Computed values

## ordered In0.5Al0.5Sb in No. 156, shear strain of +5.4% between the [11-20] and [0001] directions
PET-OMat-S (machine-learned potential) results
remark: without LO-TO splitting
highest-frequency Γ mode without LO–TO splitting: 288 cm⁻¹